First-principles data

AlN(10-10), with one OH on each top Al and one H on each top N, band of the bend of OH bonded to Al (mixed with the Al-O stretch of OH bonded to Al; 4 modes per cell) at the reacting site before the step O-H* + MoO2Cl2 → O-MoO2Cl* + HCl, 0.9 nm² cell | DFT (PBEsol) (remark: not checked against measurements; rough, from few k-points) | infrared band strength per cell, summed over the two in-plane axes: 470 km/mol
the aqueous cleavage of the B-O bond of B(OH)2-OSi(OH)3 (a cluster model of borosilicate glass) by H3PO4, 6 further explicit waters, etchant at 1 mol/L, associative path | r²SCAN-D4/SMD//B3LYP-D4 (remark: this method missed its lab check) | ΔG‡ at 25 °C (maximum rise in G from the reactants or any prior minimum): 52.2 kJ mol⁻¹ | log10 k (Eyring, per bond, k in s⁻¹, 25 °C, 1 M etchant): 3.6
trimolybdenum silicide (Mo3Si) [#223], Be diffusing by the vacancy mechanism, substitutional on the Mo site, paired with a Mo vacancy, chemical potentials limited by the elemental phases or spontaneous vacancy formation, competing compounds neglected | optB86b-vdW on r²SCAN geometries (remark: the same calculation in r2SCAN missed its lab check; an upper bound; diffusion in real samples may be far faster) | Q with thermal equilibrium vacancies (Mo-rich limit): 3.47 eV | Q with thermal equilibrium vacancies (Si-rich limit): 3.06 eV
Q³ α-cristobalite SiO2(101) surface (4.9 SiOH nm⁻²), band of the O-H stretch of OH bonded to Zr (the 3rd highest in wavenumber of 3 such; one mode per cell) at the reacting site before the step Zr-O-H* + HfCl4 → Zr-O-HfCl3* + HCl (earlier: ZrCl4 binds at O-H and loses Cl as HCl, then H2O replaces the grafted group's Cl with OH, releasing HCl (three times)), supercell cross-section 1.6 nm² | r²SCAN+rVV10 (remark: such values missed their lab check in r2SCAN+rVV10) | vibrational frequency in the harmonic approximation: 3801 cm⁻¹ | ν_anh (Morse estimate): 3617 cm⁻¹ | harmonic wavenumber ν̃ of the deuterated analogue (D instead of H): 2766 cm⁻¹
amorphous phase of In-Ga-Zn-O with 2:1:1 cation stoichiometry, Zn atom (bonded to 5 O; to 4 O without the defect; 3.49 Å from the defect) at an O vacancy (charge 0; the missing O was bonded to 1 In and 2 Ga; nearest metals Ga at 1.1 Å, Ga at 1.7 Å, In at 2.6 Å, In at 3.0 Å and Zn at 3.3 Å) | r2SCAN meta-GGA (remark: not checked against measurements; a learned potential made the glass; with the core hole its sign may differ) | ΔEB(Zn 1s, initial state) with respect to the pristine-film Zn average: -0.25 eV | initial-state chemical shift of the Zn 1s XPS binding energy from the same atom's defect-free value: 0.00 eV
SiH(CH2)(CH3)2 + NH3 abstraction channel of the gas-phase SiH(CH3)3 + NH2 reaction | transition-state theory with Eckart tunneling on PBE0-D3(BJ)//ωB97X-D3(BJ) | log10 rate constant (cm3 molecule-1 s-1, 100 °C, high-P limit): -14.8 | log10 rate constant (cm3 molecule-1 s-1, 200 °C, high-P limit): -14.5 | log10 rate constant (cm3 molecule-1 s-1, 300 °C, high-P limit): -14.2 | log10 rate constant (cm3 molecule-1 s-1, 400 °C, high-P limit): -14.0
amorphous phase of In-Ga-Zn-O with 3:1:1 cation stoichiometry, Ga atom (bonded to 4 O; 3.14 Å from the defect) at interstitial H (charge -1; as H on metal; nearest metals Zn at 1.7 Å, In at 1.8 Å, Zn at 2.8 Å, Ga at 3.1 Å and In at 3.2 Å) | r2SCAN meta-GGA (remark: not checked against measurements; a learned potential made the glass; usually not the lowest form at this charge; without the cell's charged background, about 0.2 eV higher per unit of positive charge; with the core hole its sign may differ) | ΔEB(Ga 1s, initial state) with respect to the pristine-film Ga average: 0.20 eV | initial-state chemical shift of the Ga 1s XPS binding energy from the same atom's defect-free value: 0.00 eV
a bilayer of GaSe-type In2SeTe (Se-In-In-Te from the bottom) midway between AbbA BccB and AbbA CaaC stacking, sites lettered from the bottom, anions in capitals | r²SCAN+rVV10 (remark: not checked against measurements) | E − E(AbbA BccB): 21.96 meV per unit cell | vdW gap d_vdW (atomic plane to atomic plane): 3.395 angstrom | potential step ΔV (upper minus lower vacuum): 524.3 mV
(CH3)2NNH2* dissociation into CH3N(CH2)NH2* + H* on the Rh(111) surface at an acac coverage of 1.9 nm⁻², 1.57 nm² cell, acac: acetylacetonate | r²SCAN+rVV10//rev-vdW-DF2 (remark: the same calculation in rev-vdW-DF2 missed its lab check on clean surfaces' barriers; the barrier may be too high, as the path starts above the reactants' lowest state; any barrier to entering the layer is left out; the slab's lower magnetic state isn't used) | apparent activation energy relative to the gas-phase reactant: -1.19 eV
hexagonal lanthanum oxide, Hf_{La}–O_{i} center, charge -1, C3 but nearly C3v symmetry, local vibrational mode: the 2nd highest of 4, mostly of atoms other than the defect's O | r2SCAN meta-GGA (remark: its lab check passed, but had no case like this; the structure may be metastable in r2SCAN) | vibrational frequency in the harmonic approximation: 630 cm⁻¹ | ω_harm (¹⁶O→¹⁸O at defect O): 629 cm⁻¹
clean GaAs(110), etch step (*As)2(*AsH)GaF → the surface without it + GaF(g) (GaF leaving; once the site has reacted with 1 HF), supercell cross-section 1.35 nm² | r²SCAN+rVV10 (remark: a structure isn't fully relaxed; it's only for a move to another site; the saddle may be that of another motion; charges from the smooth valence density) | net Bader charge on the Ga atom involved in the reaction at the transition state: 0.90 e
oxygen vacancy (V_O) in amorphous indium gallium oxide with In:Ga = 3:1, averaged across sites | HISS + transition-state theory with r²SCAN prefactors (remark: a learned potential made the glass; not checked against measurements; leaves out hops that are too fast for the theory, which lowers the mean) | log10 rate constant (s⁻¹) at 100 °C for the lowest-barrier vacancy migration step, q = +2: 5.1 | log10 rate constant (s⁻¹) at 250 °C for the lowest-barrier vacancy migration step, q = +2: 7.3 | log10 rate constant (s⁻¹) at 400 °C for the lowest-barrier vacancy migration step, q = +2: 8.5
Y- and P-codoped o-HfO2 (Pca2₁), Y at 6.25% and P at 6.25% of the cation sublattice, fully relaxed, one Hf28Y2P2O64 SQS, uniform switching through the tetragonal P4_2/nmc structure | r²SCAN+rVV10 (remark: the tetragonal structure is distorted) | cell volume per cation at the saddle point: 33.52 Å^3 | calculated VBM–CBM gap (at the transition state): 4.50 eV
isolated Ge atom on 2×1-reconstructed Si(100) with each dimer atom capped by one H | transition-state theory on HSE06//r²SCAN+rVV10 (remark: the same calculation in r2SCAN+rVV10 missed its lab check on barriers; the prefactor is assumed, and may be tenfold off) | surface-diffusion hop rate per path, lowest-barrier direction, 25 °C: 4.4e-08 s⁻¹ | surface-diffusion hop rate per path, lowest-barrier direction, 100 °C: 0.00062 s⁻¹ | surface-diffusion hop rate per path, lowest-barrier direction, 250 °C: 36 s⁻¹ | surface-diffusion hop rate per path, lowest-barrier direction, 400 °C: 17000 s⁻¹
stack of MoS2, WS2 and WS2 (bottom to top) in AbA BcB AbA stacking, stacking sequence read from the bottom up, capital letters denote anions, lattice-matched by strain | optB86b-vdW (remark: not checked against measurements; this method probably binds layers somewhat too strongly) | interlayer binding energy per interface: 24.98 meV Å⁻²
MgZn7Se8 [F-43m], interstitial K, an ordered alloy, in the growth that favours it most, with chemical potentials relative to the elements of -1.4 eV for K | r²SCAN with HSE06 band edges + a hydrogenic model with r²SCAN's band mass (remark: a lower state may be missing; not checked against measurements) | formation energy at the VBM for charge state 0: 3.70 eV